1. In-Zn-O in the amorphous phase (In:Zn at. ratio 2:1), In atom (bonded to 5 O at 2.05 to 2.23 Å), defect-free quenched configuration #7: HSE06 on r2SCAN geometries (remark: such values missed their lab check, which had only other elements; a learned potential made the glass) quadrupole coupling C_Q of ¹¹⁵In -164 MHz
2. In-Zn-O in the amorphous phase (In:Zn at. ratio 5:1), In atom (bonded to 6 O at 2.09 to 2.62 Å), defect-free quenched configuration #7: HSE06 on r2SCAN geometries (remark: such values missed their lab check, which had only other elements; a learned potential made the glass) quadrupole coupling C_Q of ¹¹⁵In -311 MHz
3. In-Ga-O in the amorphous phase (In:Ga at. ratio 3:1), In atom (bonded to 6 O at 2.09 to 2.25 Å) (the lower in coupling of 2 such), defect-free quenched configuration #6: HSE06 on r2SCAN geometries (remark: such values missed their lab check, which had only other elements; a learned potential made the glass) quadrupole coupling C_Q of ¹¹⁵In -117 MHz
4. amorphous phase of In-Ga-Zn-O with 3:2:1 cation stoichiometry, In atom (bonded to 5 O; to 6 O without the defect; 2.37 Å from the defect) at an O vacancy (charge +2; the missing O was bonded to 3 In and 1 Ga; nearest metals In at 2.3 Å, In at 2.4 Å, Ga at 2.4 Å, In at 2.5 Å and Ga at 3.7 Å): DFT (r2SCAN) (remark: such values missed their lab check, which had only other elements; a learned potential made the glass) quadrupole coupling C_Q of ¹¹⁵In -355 MHz, field-gradient asymmetry η 0.87